Calculated properties

According to r²SCAN, RbKTiCl6 (I-4) (on the lattice of RbKZrCl6) has a bulk modulus of 7 GPa.

At the LDA level, K2CaH4 (I4/mmm) shows a bulk modulus of 24 GPa.

At the HSE06 level, cubic TiAg (Pm-3m) shows a bulk modulus of 103 GPa.

According to MACE-MPA-0 (machine-learned potential), rhombohedral Ga3Al4P6As (R3m) has a bulk modulus of 87 GPa.